PBEsol predicts that the point defect P_Te (site 3 of 3) in Mg2Zn2SeTe3 (Pm) (under +2% of biaxial strain in the (001) plane ({0001} on the underlying hexagonal axes), 1 in 12) (remark: doubtful) has a calculated widest gap near the Fermi level of 0.652 eV. SCC-DFTB (tight binding) gives the (110) face of β-tin Si (I4_1/amd) (6.8 Å film) (remark: doubtful: the k-mesh, or the interpolation on it, may be too coarse) a density of states within about 0.2 eV of the Fermi level of 0.545 states/eV per atom.